formula	space group	case	method	remark	ΔEf [eV]
La2ScPt4Ga3	P-4m2	neutral Pt vacancy (site 2 of 3), 30-atom cell, from the pure elements	DFT (PBEsol)	-	1.99
VMo2NbS8	Cm	neutral S-on-Mo antisite (site 2 of 2), 24-atom cell, from the pure elements	HSE06+D3(BJ)	doubtful: it includes the strain energy of another functional's geometry	4.88
Nb5SrO8	P4/m, no. 83	neutral missing oxygen atom (site 2 of 2), relative to the pure elements, supercell of 28 atoms	r2SCAN meta-GGA	-	5.93
ordered In0.75Al0.25As	P-4m2, no. 115	neutral interstitial indium, relative to the pure elements, supercell of 32 atoms	SevenNet-l3i5 (machine-learned potential)	-	2.24
Pb4SnS5	C2/m	neutral S vacancy (site 3 of 3), 30-atom cell, from the pure elements	LAK	doubtful: it includes the strain energy of another functional's geometry	2.28
InCuTe2	R3m, no. 160	neutral interstitial copper, relative to the pure elements, supercell of 28 atoms	HSE06 hybrid DFT	doubtful: it includes the strain energy of another functional's geometry	0.82
AgPt4	R-3m, no. 166	neutral missing platinum atom (next to 12 Pt), 35-atom cell, Ag-rich growth conditions	DFT (PBEsol)	-	0.80
Hg2NbF6	P-31m	neutral Hg vacancy, 27-atom cell, from the pure elements	DFT (PBEsol)	doubtful	0.16
Sn3Pd4SrBa2	P-4m2, no. 115	neutral missing palladium atom (site 3 of 3), relative to the pure elements, supercell of 30 atoms	PET-MAD-S 1.6 (machine-learned potential)	-	1.04
Rh7Ti	Fm-3m, no. 225	neutral missing titanium atom, 32-atom cell, Ti-rich growth conditions	rSCAN	doubtful: it includes the strain energy of another functional's geometry	3.70
CdLiRbS2	I-4m2, no. 119	neutral lithium antisite on the cadmium site, relative to the pure elements, supercell of 25 atoms	SCAN+rVV10	doubtful: it includes the strain energy of another functional's geometry	0.25
ordered ZnSe0.5Te0.5	Cm, no. 8	neutral missing selenium atom (site 1 of 3), relative to the pure elements, supercell of 36 atoms	HSE06 hybrid DFT	doubtful: it includes the strain energy of another functional's geometry	3.60
GaCo2AgF8	Cmmm, no. 65	neutral hydrogen in an interstitial position, relative to the pure elements, supercell of 24 atoms	LAK	not the ground state; doubtful: it includes the strain energy of another functional's geometry	-1.01
Al4Cu4WTa3	Cm, no. 8	neutral missing tantalum atom (next to 5 Al, 7 Cu, 3 Ta and 1 W), relative to the pure elements, supercell of 36 atoms	DFT (PBEsol)	-	3.70
CdNaSbS3	C2/c, no. 15	neutral missing sulfur atom (6-fold site), relative to the pure elements, supercell of 24 atoms	HSE06 hybrid DFT	doubtful: it includes the strain energy of another functional's geometry	2.09
Pt3NiAl4	P4/mmm	neutral Pt vacancy (8-fold site), 32-atom cell, from the pure elements	DFT (PBEsol)	-	1.39
Ga4YLa3	P4/mmm, no. 123	neutral missing lanthanum atom (8-fold site), relative to the pure elements, supercell of 32 atoms	r2SCAN+SOC	doubtful: it includes the strain energy of another functional's geometry	2.51
Y2Au2Sn	P42/mnm	neutral Y vacancy (site 2 of 2), 40-atom cell, from the pure elements	HSE06 hybrid DFT	doubtful: it includes the strain energy of another functional's geometry	3.19
BiCa8Sb5	I-4, no. 82	neutral bismuth antisite on the calcium site (site 2 of 2), relative to the pure elements, supercell of 28 atoms	r2SCAN meta-GGA	-	1.99
LaNiRuGe2	I-4m2	neutral La-on-Ru antisite, 25-atom cell, from the pure elements	r2SCAN+rVV10	-	2.07
AuAsTe	Pnma, no. 62	neutral interstitial arsenic, relative to the pure elements, supercell of 24 atoms	r2SCAN meta-GGA	-	1.21
BiHgNaF6	P3, no. 143	neutral missing fluorine atom (next to 2 Bi, 8 F, 1 Hg and 1 Na), relative to the pure elements, supercell of 27 atoms	HSE06 hybrid DFT	doubtful: it includes the strain energy of another functional's geometry	4.05
In3AgLa2	P3m1, no. 156	neutral indium antisite on the silver site, relative to the pure elements, supercell of 36 atoms	PET-OMat-S (machine-learned potential)	-	-0.25
BeCu2GeTe4	I-4	neutral F interstitial, 40-atom cell, from the pure elements	AM05	doubtful: it includes the strain energy of another functional's geometry	-2.50